Computed values

[r2SCAN+U] Gd2V2O7 (P-1): electron density-of-states effective mass = 6.3 mₑ, effective DOS Nc (T = 300 K) = 4e+20 cm^-3, energy of the next same-spin conduction band above the lowest conduction band = 0.00 eV, ΔE from CBM to opposite-spin CBM = 0.63 eV, hole eff. mass = 8.6 mₑ, mdh* = 6.9 mₑ